Formula	System	Functional	Remark	Result
the gas-phase oxidative addition Rh(Me-amd)(CO)2 + HBr → RhH(Me-amd)Br(CO)2	Me-amd: N,N'-dimethylacetamidinate	transition-state theory with Eckart tunneling on PBE0-D3(BJ)//ωB97X-D3(BJ)	the same calculation in ωB97M-V missed its lab check on rates; may be far slower at low pressure	common logarithm of the high-pressure limiting rate coefficient in cm³ molecule⁻¹ s⁻¹ at 100 °C -18.1; common logarithm of the high-pressure limiting rate coefficient in cm³ molecule⁻¹ s⁻¹ at 200 °C -17.2; common logarithm of the high-pressure limiting rate coefficient in cm³ molecule⁻¹ s⁻¹ at 300 °C -16.5; common logarithm of the high-pressure limiting rate coefficient in cm³ molecule⁻¹ s⁻¹ at 400 °C -16.1
addition reaction MoO₂(acac)2 + NH₃ → Mo(NH₂O)(acac)2(OH) in the gas phase	acac: acetylacetonate	transition-state theory with Eckart tunneling on ωB97M-V//ωB97X-D3(BJ)	not checked against measurements; needs a change of spin, so may be far slower; may be far slower at low pressure; a path in another spin may be far faster	log10(k∞/cm³ molecule⁻¹ s⁻¹) at 100 °C on the triplet surface -52.4; log10(k∞/cm³ molecule⁻¹ s⁻¹) at 200 °C on the triplet surface -44.2; log10(k∞/cm³ molecule⁻¹ s⁻¹) at 300 °C on the triplet surface -38.8; log10(k∞/cm³ molecule⁻¹ s⁻¹) at 400 °C on the triplet surface -34.9
SiCl₄ + SiHCl → SiHCl₂SiCl₃ (insertion, gas phase)	-	transition-state theory with Eckart tunneling on CCSD(T)//ωB97X-D3(BJ)	the same calculation in ωB97M-V missed its lab check on rates; may be far slower at low pressure	common logarithm of the high-pressure limiting rate coefficient in cm³ molecule⁻¹ s⁻¹ at 100 °C -18.1; common logarithm of the high-pressure limiting rate coefficient in cm³ molecule⁻¹ s⁻¹ at 200 °C -17.2; common logarithm of the high-pressure limiting rate coefficient in cm³ molecule⁻¹ s⁻¹ at 300 °C -16.6; common logarithm of the high-pressure limiting rate coefficient in cm³ molecule⁻¹ s⁻¹ at 400 °C -16.2
exchange reaction CoCl₂(g) + SiH₂Cl₂(g) → CoHCl(g) + SiHCl₃(g)	-	transition-state theory with Eckart tunneling on ωB97M-V//ωB97X-D3(BJ)	not checked against measurements	common logarithm of the high-pressure limiting rate coefficient in cm³ molecule⁻¹ s⁻¹ at 100 °C -21.7; common logarithm of the high-pressure limiting rate coefficient in cm³ molecule⁻¹ s⁻¹ at 200 °C -20.1; common logarithm of the high-pressure limiting rate coefficient in cm³ molecule⁻¹ s⁻¹ at 300 °C -18.9; common logarithm of the high-pressure limiting rate coefficient in cm³ molecule⁻¹ s⁻¹ at 400 °C -18.1
gas-phase protolysis MoH2Cp2 + HN(CH3)2 → MoH(N(CH3)2)Cp2 + H2	-	transition-state theory with Eckart tunneling on r2SCAN-D4//ωB97X-D3(BJ)	the same calculation in ωB97M-V missed its lab check on rates	common logarithm of the high-pressure limiting rate coefficient in cm³ molecule⁻¹ s⁻¹ at 100 °C -51.7; common logarithm of the high-pressure limiting rate coefficient in cm³ molecule⁻¹ s⁻¹ at 200 °C -43.9; common logarithm of the high-pressure limiting rate coefficient in cm³ molecule⁻¹ s⁻¹ at 300 °C -38.8; common logarithm of the high-pressure limiting rate coefficient in cm³ molecule⁻¹ s⁻¹ at 400 °C -35.2
TiBr₂Cl₂ + HCl → TiBrCl₃ + HBr (gas-phase protonolysis)	-	transition-state theory with Eckart tunneling on PW6B95-D3(BJ)//ωB97X-D3(BJ)	the same calculation in ωB97M-V missed its lab check on rates	common logarithm of the high-pressure limiting rate coefficient in cm³ molecule⁻¹ s⁻¹ at 100 °C -20.8; common logarithm of the high-pressure limiting rate coefficient in cm³ molecule⁻¹ s⁻¹ at 200 °C -19.1; common logarithm of the high-pressure limiting rate coefficient in cm³ molecule⁻¹ s⁻¹ at 300 °C -18.0; common logarithm of the high-pressure limiting rate coefficient in cm³ molecule⁻¹ s⁻¹ at 400 °C -17.1
the gas-phase protolysis Ti(CH3)Cl3 + CH3OH → Ti(CH3O)(CH3)Cl2 + HCl	-	transition-state theory with Eckart tunneling on CCSD(T)//ωB97X-D3(BJ)	the same calculation in ωB97M-V missed its lab check on rates; its basis overbinds saddles with such heavy atoms, so the barrier is probably too low	common logarithm of the high-pressure limiting rate coefficient in cm³ molecule⁻¹ s⁻¹ at 100 °C -16.8; common logarithm of the high-pressure limiting rate coefficient in cm³ molecule⁻¹ s⁻¹ at 200 °C -16.2; common logarithm of the high-pressure limiting rate coefficient in cm³ molecule⁻¹ s⁻¹ at 300 °C -15.8; common logarithm of the high-pressure limiting rate coefficient in cm³ molecule⁻¹ s⁻¹ at 400 °C -15.5
the gas-phase protolysis Sc(Me-amd)Cp2 + HCl → Sc(Me-amd)CpCl + CpH	Me-amd: N,N'-dimethylacetamidinate	transition-state theory with Eckart tunneling on PW6B95-D3(BJ)//ωB97X-D3(BJ)	the same calculation in ωB97M-V missed its lab check on rates; a lower saddle may exist	common logarithm of the high-pressure limiting rate coefficient in cm³ molecule⁻¹ s⁻¹ at 100 °C -18.5; common logarithm of the high-pressure limiting rate coefficient in cm³ molecule⁻¹ s⁻¹ at 200 °C -17.6; common logarithm of the high-pressure limiting rate coefficient in cm³ molecule⁻¹ s⁻¹ at 300 °C -16.9; common logarithm of the high-pressure limiting rate coefficient in cm³ molecule⁻¹ s⁻¹ at 400 °C -16.4
gas-phase Hhfac-elimination reaction Ir(hfac)(CO)₂ + N₂H₄ → Ir(NH₂NH)(CO)₂ + Hhfac	Hhfac: hexafluoroacetylacetone (enol), hfac: hexafluoroacetylacetonate	transition-state theory with Eckart tunneling on PBE0-D3(BJ)//ωB97X-D3(BJ)	the same calculation in ωB97M-V missed its lab check on rates	common logarithm of the high-pressure limiting rate coefficient in cm³ molecule⁻¹ s⁻¹ at 100 °C -21.7; common logarithm of the high-pressure limiting rate coefficient in cm³ molecule⁻¹ s⁻¹ at 200 °C -20.2; common logarithm of the high-pressure limiting rate coefficient in cm³ molecule⁻¹ s⁻¹ at 300 °C -19.3; common logarithm of the high-pressure limiting rate coefficient in cm³ molecule⁻¹ s⁻¹ at 400 °C -18.6
exchange reaction Hf(CH₃O)₄(g) + SiH₂Cl₂(g) → Hf(CH₃O)₃Cl(g) + SiH₂ClOCH₃(g)	-	transition-state theory with Eckart tunneling on PBE0-D3(BJ)//ωB97X-D3(BJ)	not checked against measurements; overstated, as the saddle lies below the reactants	common logarithm of the high-pressure limiting rate coefficient in cm³ molecule⁻¹ s⁻¹ at 100 °C -12.5; common logarithm of the high-pressure limiting rate coefficient in cm³ molecule⁻¹ s⁻¹ at 200 °C -13.1; common logarithm of the high-pressure limiting rate coefficient in cm³ molecule⁻¹ s⁻¹ at 300 °C -13.4; common logarithm of the high-pressure limiting rate coefficient in cm³ molecule⁻¹ s⁻¹ at 400 °C -13.6
protolytic ligand substitution of RuCl₄(g) with HN(CH₃)₂(g) that produces Ru(N(CH₃)₂)Cl₃(g) and releases HCl(g)	-	transition-state theory with Eckart tunneling on r2SCAN-D4//ωB97X-D3(BJ)	the same calculation in ωB97M-V missed its lab check on rates; a ground state's spin is unsure	common logarithm of the high-pressure limiting rate coefficient in cm³ molecule⁻¹ s⁻¹ at 100 °C -15.6; common logarithm of the high-pressure limiting rate coefficient in cm³ molecule⁻¹ s⁻¹ at 200 °C -15.2; common logarithm of the high-pressure limiting rate coefficient in cm³ molecule⁻¹ s⁻¹ at 300 °C -15.0; common logarithm of the high-pressure limiting rate coefficient in cm³ molecule⁻¹ s⁻¹ at 400 °C -14.7
the gas-phase protolysis RuOF4 + HCOOH → RuO(HCOO)F3 + HF	-	transition-state theory with Eckart tunneling on r2SCAN-D4//ωB97X-D3(BJ) (ωB97X-V for some structures)	the same calculation in ωB97M-V missed its lab check on rates; overstated, as the saddle lies below the reactants	common logarithm of the high-pressure limiting rate coefficient in cm³ molecule⁻¹ s⁻¹ at 100 °C -11.1; common logarithm of the high-pressure limiting rate coefficient in cm³ molecule⁻¹ s⁻¹ at 200 °C -11.7; common logarithm of the high-pressure limiting rate coefficient in cm³ molecule⁻¹ s⁻¹ at 300 °C -12.1; common logarithm of the high-pressure limiting rate coefficient in cm³ molecule⁻¹ s⁻¹ at 400 °C -12.4
addition reaction Ta((CH₃)₃CN)(N(CH₃)₂)3(g) + SiH₄(g) → Ta((CH₃)₃CNH)(N(CH₃)₂)3(SiH₃)(g)	-	transition-state theory with Eckart tunneling on r2SCAN-D4//ωB97X-D3(BJ)	not checked against measurements; may be far slower at low pressure	common logarithm of the high-pressure limiting rate coefficient in cm³ molecule⁻¹ s⁻¹ at 100 °C -26.5; common logarithm of the high-pressure limiting rate coefficient in cm³ molecule⁻¹ s⁻¹ at 200 °C -23.8; common logarithm of the high-pressure limiting rate coefficient in cm³ molecule⁻¹ s⁻¹ at 300 °C -21.9; common logarithm of the high-pressure limiting rate coefficient in cm³ molecule⁻¹ s⁻¹ at 400 °C -20.6
the gas-phase protolysis Rh(MeCp)(chd) + HI → Rh(chd)I + MeCpH	MeCpH: 1-methylcyclopentadiene, chd: 1,3-cyclohexadiene	transition-state theory with Eckart tunneling on ωB97M-V//ωB97X-D3(BJ)	this method missed its lab check on rates	common logarithm of the high-pressure limiting rate coefficient in cm³ molecule⁻¹ s⁻¹ at 100 °C -22.2; common logarithm of the high-pressure limiting rate coefficient in cm³ molecule⁻¹ s⁻¹ at 200 °C -20.4; common logarithm of the high-pressure limiting rate coefficient in cm³ molecule⁻¹ s⁻¹ at 300 °C -19.2; common logarithm of the high-pressure limiting rate coefficient in cm³ molecule⁻¹ s⁻¹ at 400 °C -18.4
BBr₃ + CH₃C(O)OH → BBr₂OC(CH₃)(O) + HBr (gas-phase protonolysis)	-	transition-state theory with Eckart tunneling on ωB97M-V//ωB97X-D3(BJ)	this method missed its lab check on rates; overstated, as the saddle lies below the reactants	common logarithm of the high-pressure limiting rate coefficient in cm³ molecule⁻¹ s⁻¹ at 100 °C -11.7; common logarithm of the high-pressure limiting rate coefficient in cm³ molecule⁻¹ s⁻¹ at 200 °C -12.4; common logarithm of the high-pressure limiting rate coefficient in cm³ molecule⁻¹ s⁻¹ at 300 °C -12.8; common logarithm of the high-pressure limiting rate coefficient in cm³ molecule⁻¹ s⁻¹ at 400 °C -13.0
gas-phase abstraction Al(CH₃CH(CH₃)O)(CH₃)₂ + H → Al(CH₃CH(CH₂)O)(CH₃)₂ + H₂	-	transition-state theory with Eckart tunneling on CCSD(T)//ωB97X-D3(BJ)	this method's rates of abstraction were about tenfold off measurements	common logarithm of the high-pressure limiting rate coefficient in cm³ molecule⁻¹ s⁻¹ at 100 °C -17.4; common logarithm of the high-pressure limiting rate coefficient in cm³ molecule⁻¹ s⁻¹ at 200 °C -16.2; common logarithm of the high-pressure limiting rate coefficient in cm³ molecule⁻¹ s⁻¹ at 300 °C -15.3; common logarithm of the high-pressure limiting rate coefficient in cm³ molecule⁻¹ s⁻¹ at 400 °C -14.7